First-principles data

When Fe2SbTe (space group P-6m2, No. 187) is calculated with PBEsol, the net magnetic moment is 0.58 μB/atom. We ran PBE on cubic LaAlO3 (remark: doubtful) and found that its hole mass (harmonic mean over directions) is 0.916 m_e.